Computed values

- neodymium-doped wurtzite GaN (25% of cation sites), fully relaxed Ga36Nd12N48 supercell, one special quasi-random structure: GGA-PBEsol (remark: not checked against measurements) c-axis longitudinal speed of sound under open-circuit conditions 6.24 km s⁻¹
- the bcc Mo(110) / 44.5 O atoms per nm² / bcc Mo(110) junction, listed from the bottom up, close-packed rows parallel: PBEsol + Landauer transport (remark: the same calculation in r2SCAN missed its lab check on sharp joins of pure metals; an idealized interface; its magnetic state is unsure; a lower structure may exist) spin-up RA product 12.6 fΩ m², spin-down channel area-specific resistance 12.6 fΩ m²
- indium gallium oxide (amorphous, 1 In per 1 Ga), Ga atom (bonded to 4 O at 1.81 to 1.87 Å), undefected host, quenched structure no. 4: r2SCAN with semicore states (remark: such values missed their lab check; a learned potential made the glass) ⁷¹Ga quadrupolar coupling constant C_Q -13.5 MHz
- amorphous SiO2 surface with an OH density of 4.1 nm⁻², reaction [C4H9O3P]H* + MoF6 → [C4H9O3P]MoF5* + HF at a full inhibitor layer of butylphosphonic acid (bound by BuPO3H2 + OH* → PC4H10O3* + H2O; 3.4 per nm²), less one molecule per cell,, slab cell with a surface area of 1.45 nm²: r2SCAN+rVV10 (remark: not checked against measurements; one patch of a glass that a learned potential made; the separated products may be too high; the slab has a lower form) overall energy change of reaction from isolated reactants to isolated products 0.38 eV